{"formula": "YHf₂N₃", "sg": "P3̄m1, No. 164", "case": "dilute Ru solute", "xc": "r2SCAN", "enthalpy of solution of Ru [eV]": 2.96, "ruthenium solution energy E_sol at saturation [eV]": 3.08, "ΔV_rel(Ru) [Å3]": -3.1}
{"formula": "WMo", "sg": "Fd3̄m, No. 227", "case": "dilute Ru solute", "xc": "r2SCAN", "enthalpy of solution of Ru [eV]": 0.66, "ruthenium solution energy E_sol at saturation [eV]": 0.73, "ΔV_rel(Ru) [Å3]": -2.1, "binding energy of the ruthenium–vacancy complex [eV]": 0.41}
{"formula": "Zr₂TiN", "sg": "Immm, No. 71", "case": "dilute Ru solute", "xc": "r2SCAN", "enthalpy of solution of Ru [eV]": 0.74, "ruthenium solution energy E_sol at saturation [eV]": 2.28, "ΔV_rel(Ru) [Å3]": -4.2}
{"formula": "Nb2V2C3", "sg": "C2/m", "case": "dilute Ru solute", "xc": "r2SCAN", "enthalpy of solution of Ru [eV]": 1.21, "ruthenium solution energy E_sol at saturation [eV]": 1.68, "ΔV_rel(Ru) [Å3]": 1.0}
{"formula": "ScZr₆N₈", "sg": "Fm3̄m, No. 225", "case": "dilute Ru solute", "xc": "r2SCAN", "enthalpy of solution of Ru [eV]": 0.84, "ruthenium solution energy E_sol at saturation [eV]": 0.90, "ΔV_rel(Ru) [Å3]": -4.2}
{"formula": "Ti₄AlC₃", "sg": "P6₃/mmc, No. 194", "case": "dilute Ru solute", "xc": "r2SCAN", "enthalpy of solution of Ru [eV]": 0.23, "ruthenium solution energy E_sol at saturation [eV]": 1.99, "ΔV_rel(Ru) [Å3]": -5.3}
{"formula": "Zr₃InN", "sg": "Cmcm, No. 63", "case": "dilute Ru solute", "xc": "r2SCAN", "enthalpy of solution of Ru [eV]": -0.38, "ruthenium solution energy E_sol at saturation [eV]": 1.04, "ΔV_rel(Ru) [Å3]": -8.5}
{"formula": "FeIr₂", "sg": "Immm, No. 71", "case": "dilute Ru solute", "xc": "r2SCAN", "enthalpy of solution of Ru [eV]": -0.24, "ruthenium solution energy E_sol at saturation [eV]": -0.15, "ΔV_rel(Ru) [Å3]": 1.7}